Co (cobalt) (P6<sub>3</sub>/mmc, no. 194), isolated 0.43 nm thick (10-10) slab, 4 atomic layers thick, outermost Co layer on each side 0.71 Å from the subsurface layer before relaxation
functional: r²SCAN on rescaled PBEsol geometries
remark: not checked against measurements
E − E<sub>bulk</sub> per atom at 0 K: 0.717 eV per atom
excess energy per unit nominal surface area at 0 K: 2.32 J/m2

CoSi (P213), free-standing 0.66 nm thick (100) film, 12 atomic layers, both faces Co/Si-terminated and cut 1.32 Å above the next Co/Si layer
functional: RPBE on rescaled r²SCAN geometries
remark: not checked against measurements
E − E<sub>bulk</sub> per atom at 0 K: 0.473 eV per atom
excess energy per unit nominal surface area at 0 K: 2.29 J/m2

NiSi2 (Fm-3m), free-standing 1.79 nm thick (100) film, 13 atomic layers, both faces Si-terminated
functional: RPBE on rescaled r²SCAN geometries
remark: not checked against measurements
per-atom excess energy E<sub>exc</sub> vs. bulk (0 K, extra atoms vs. diamond Si): 0.126 eV per atom
0 K surface excess energy per nominal area with a diamond-cubic silicon reservoir for off-stoichiometric atoms: 1.35 J/m2

Rh (metallic rhodium) (Fm-3m, no. 225), isolated 0.76 nm thick (100) slab, 4 monolayers
functional: r2SCAN
remark: not checked against measurements; magnetic here, unlike the bulk, perhaps spuriously
E − E<sub>bulk</sub> per atom at 0 K: 0.600 eV per atom
excess energy per unit nominal surface area at 0 K: 2.66 J/m2

WSi<sub>2</sub> (tungsten disilicide) (I4/mmm, no. 139), isolated 0.78 nm thick (001) slab, atomic layers: 6, termination: Si on W (both surfaces), as-cut outer layer spacing: 1.29 Å
functional: PBEsol on rescaled r²SCAN geometries
remark: not checked against measurements
E − E<sub>bulk</sub> per atom at 0 K: 0.589 eV per atom
excess energy per unit nominal surface area at 0 K: 2.75 J/m2

Mo (molybdenum) (Im-3m, no. 229), isolated 0.45 nm thick (110) slab, 2 monolayers
functional: PBEsol on rescaled r²SCAN geometries
remark: not checked against measurements
E − E<sub>bulk</sub> per atom at 0 K: 1.303 eV per atom
excess energy per unit nominal surface area at 0 K: 3.02 J/m2

Al<sub>3</sub>Sc (scandium trialuminide) (Pm-3m, no. 221), isolated [111] wire in vacuum, 1.68 nm in diameter,, 92 atoms/cell, cell formula Al<sub>69</sub>Sc<sub>23</sub>
functional: r2SCAN
remark: not checked against measurements
E − E<sub>bulk</sub> per atom at 0 K: 0.413 eV per atom
excess energy per unit nominal surface area at 0 K: 1.63 J/m2

Cu (copper) (Fm-3m, no. 225), isolated [100] wire in vacuum, 0.92 nm in diameter,, 21 atoms in one repeat length
functional: PBEsol on rescaled r²SCAN geometries
remark: not checked against measurements
E − E<sub>bulk</sub> per atom at 0 K: 0.615 eV per atom
excess energy per unit nominal surface area at 0 K: 2.01 J/m2

W (tungsten) (Im-3m, no. 229), isolated [110] wire in vacuum, 1.04 nm in diameter,, 24 atoms in one repeat length
functional: RPBE on rescaled r²SCAN geometries
remark: not checked against measurements
E − E<sub>bulk</sub> per atom at 0 K: 1.327 eV per atom
excess energy per unit nominal surface area at 0 K: 3.41 J/m2

Nb (niobium metal) (Im-3m, no. 229), isolated [100] wire in vacuum, 1.06 nm in diameter,, 16 atoms in one repeat length
functional: PBEsol on rescaled r²SCAN geometries
remark: not checked against measurements; run without spin, though it may be magnetic
E − E<sub>bulk</sub> per atom at 0 K: 1.034 eV per atom
excess energy per unit nominal surface area at 0 K: 2.45 J/m2

CuAl<sub>2</sub> (copper dialuminide) (I4/mcm, no. 140), isolated 0.37 nm thick (101) slab, atomic layers: 6, termination: Al on Cu (both surfaces), as-cut outer layer spacing: 0.34 Å
functional: RPBE on rescaled r²SCAN geometries
remark: not checked against measurements
E − E<sub>bulk</sub> per atom at 0 K: 0.507 eV per atom
excess energy per unit nominal surface area at 0 K: 1.02 J/m2

TiSi<sub>2</sub> (titanium disilicide) (Fddd, no. 70), isolated 1.85 nm thick (010) slab, thickness of 27 atomic layers, both outermost layers Si, each 0.72 Å from the subsurface Ti layer as cut, lattice parameters ordered a < b < c
functional: PBEsol on rescaled r²SCAN geometries
remark: not checked against measurements
E − E<sub>bulk</sub> per atom at 0 K: 0.204 eV per atom
excess energy per unit nominal surface area at 0 K: 2.18 J/m2

Al (Fm-3m), free-standing 1.51 nm diameter [100] nanowire, 45 atoms per repeat
functional: r2SCAN
remark: not checked against measurements
E − E<sub>bulk</sub> per atom at 0 K: 0.311 eV per atom
excess energy per unit nominal surface area at 0 K: 1.19 J/m2

TiN (titanium mononitride) (Fm-3m, no. 225), isolated [110] wire in vacuum, 0.75 nm in diameter,, 14 atoms/cell, cell formula Ti<sub>7</sub>N<sub>7</sub>
functional: PBEsol on rescaled r²SCAN geometries
remark: not checked against measurements
E − E<sub>bulk</sub> per atom at 0 K: 0.925 eV per atom
excess energy per unit nominal surface area at 0 K: 2.97 J/m2

Ta (Im-3m), free-standing 0.98 nm diameter [111] nanowire, 12 atoms per repeat
functional: r2SCAN
remark: not checked against measurements; magnetic here, unlike the bulk, perhaps spuriously
E − E<sub>bulk</sub> per atom at 0 K: 1.257 eV per atom
excess energy per unit nominal surface area at 0 K: 2.73 J/m2

TaN (tantalum mononitride) (P-6m2, no. 187), isolated 2.16 nm thick (0001) slab, atomic layers: 15, termination: Ta on both faces
functional: r2SCAN
remark: not checked against measurements; magnetic here, unlike the bulk, perhaps spuriously
per-atom excess energy E<sub>exc</sub> vs. bulk (0 K, extra atoms vs. Ta metal): 0.208 eV per atom
0 K surface excess energy per nominal area with a metallic Ta reservoir for off-stoichiometric atoms: 3.34 J/m2

Ru (ruthenium metal) (P6<sub>3</sub>/mmc, no. 194), isolated [0001] wire in vacuum, 0.64 nm in diameter,, 10 atoms in one repeat length
functional: r2SCAN
remark: not checked against measurements; magnetic here, unlike the bulk, perhaps spuriously
E − E<sub>bulk</sub> per atom at 0 K: 1.843 eV per atom
excess energy per unit nominal surface area at 0 K: 3.47 J/m2

AlIr (Pm-3m, no. 221), isolated [111] wire in vacuum, 0.81 nm in diameter,, 20 atoms/cell, cell formula Al<sub>10</sub>Ir<sub>10</sub>
functional: PBEsol on rescaled r²SCAN geometries
remark: not checked against measurements
E − E<sub>bulk</sub> per atom at 0 K: 1.121 eV per atom
excess energy per unit nominal surface area at 0 K: 2.72 J/m2

NiAl (nickel monoaluminide) (Pm-3m, no. 221), isolated 1.82 nm thick (110) slab, 9 monolayers
functional: RPBE on rescaled r²SCAN geometries
remark: not checked against measurements
E − E<sub>bulk</sub> per atom at 0 K: 0.120 eV per atom
excess energy per unit nominal surface area at 0 K: 1.44 J/m2

RhAl (Pm-3m), free-standing 0.57 nm diameter [111] nanowire, 10 atoms per repeat, as Al5Rh5
functional: r2SCAN
remark: not checked against measurements
E − E<sub>bulk</sub> per atom at 0 K: 1.469 eV per atom
excess energy per unit nominal surface area at 0 K: 2.54 J/m2

Pt (platinum) (Fm-3m, no. 225), isolated 1.8 nm thick (110) slab, 13 monolayers
functional: PBEsol
remark: not checked against measurements
E − E<sub>bulk</sub> per atom at 0 K: 0.239 eV per atom
excess energy per unit nominal surface area at 0 K: 2.30 J/m2

CoSi<sub>2</sub> (cobalt disilicide) (Fm-3m, no. 225), isolated 0.44 nm thick (100) slab, atomic layers: 3, termination: Si on both faces
functional: PBEsol on rescaled r²SCAN geometries
remark: not checked against measurements
per-atom excess energy E<sub>exc</sub> vs. bulk (0 K, extra atoms vs. diamond Si): 0.648 eV per atom
0 K surface excess energy per nominal area with a diamond-cubic silicon reservoir for off-stoichiometric atoms: 1.84 J/m2

NbSi2 (P6222), free-standing 0.44 nm thick (0001) film, 2 atomic layers
functional: PBEsol on rescaled r²SCAN geometries
remark: not checked against measurements
E − E<sub>bulk</sub> per atom at 0 K: 0.972 eV per atom
excess energy per unit nominal surface area at 0 K: 2.35 J/m2

WC (tungsten carbide) (P-6m2, no. 187), isolated 4.97 nm thick (0001) slab, atomic layers: 35, termination: W on both faces
functional: r2SCAN
remark: not checked against measurements
per-atom excess energy E<sub>exc</sub> vs. bulk (0 K, extra atoms vs. W metal): 0.093 eV per atom
0 K surface excess energy per nominal area with a metallic W reservoir for off-stoichiometric atoms: 3.54 J/m2